Computed values

ordered Mg0.25Cd0.5Zn0.25Te0.25S0.75 [Cm] was studied in LDA (remark: doubtful: it includes the strain energy of another functional's geometry), where its enthalpy of mixing ΔH_mix from the P-42m end members MgCd2ZnTe4 and MgCd2ZnS4 equals 35.70 meV per atom.